First-principles data

According to r2SCAN+D3(BJ), Te incorporated on the Se sublattice in HfTaS2Se2 (P-3m1) (1-in-8 replacement) has a DOS within ~0.4 eV of E$_{F}$ of 0.331 states/eV per atom. At the GGA-PBEsol level, Mg2Pt3Pd8 (P-1) shows a DOS within ~0.4 eV of E$_{F}$ of 1.072 states/eV per atom. According to r2SCAN+D3(BJ)-ATM, substitutional Ag on the Hg site (AgHg) in mercury(II) selenide (HgSe) (P4$_{2}$/mnm) (1/16 substitution) (remark: doubtful) has a total magnetic moment per cell of 0.000 Bohr magnetons and a largest local magnetic moment (spin contribution) of 0.000 Bohr magnetons. At the DFT-LDA level, the (100) surface plane of Ca$_{4}$Sb$_{2}$N (I4/mmm) (11.8 Å thin film) shows a work function of 3.9 eV. At the rev-vdW-DF2 level, the (110) surface plane of TaPd$_{2}$Cu (P4/mmm) (4.0 Å thin film) shows a theoretical bandgap of 0.0 eV. At the r²SCAN level, BaSrTa$_{2}$N$_{2}$O$_{4}$ (Cm) (remark: doubtful: the cell and its end members may not have kept one structure) shows a ΔH$_{mix}$ relative to SrTaNO$_{2}$ (Ima2) and BaTaNO$_{2}$ (Ima2) of 8.941 meV/atom. According to rev-vdW-DF2, an atomically thin sheet of niobium(IV) sulfide (NbS$_{2}$) (R-3m) (1 monolayer) has a DOS within ~0.2 eV of E$_{F}$ of 0.637 states/eV per atom. According to mBEEF, a neutral Fe antisite on the Ir site (FeIr) in Fe$_{3}$Ir (Fm-3m) (in the iridium-rich limit, using a cell of 32 atoms) (remark: doubtful: it includes the strain energy of another functional's geometry) has a defect formation energy of 0.6 eV.